Within PET-OMat-S (machine-learned potential), BaMg2Bi2 [P-3m1] (+1.2% [0001] uniaxial strain) (remark: without LO-TO splitting) is found to have a highest Γ-point phonon frequency of 215 1/cm.

ordered Mg0.4Zn0.6O [Imm2] was studied in rigid-ion Morse (force field) (remark: without LO-TO splitting), where its highest Γ-point phonon frequency equals 670 1/cm.

Within PET-OMAD-S (machine-learned potential), Al3As2Sb [I-4m2] (remark: without LO-TO splitting) is found to have a highest Γ-point phonon frequency of 359 1/cm.

Within MACE-MPA-0 (machine-learned potential), Pd3Pt2NiGe3 [Pm] (remark: without LO-TO splitting) is found to have a highest Γ-point phonon frequency of 244 1/cm.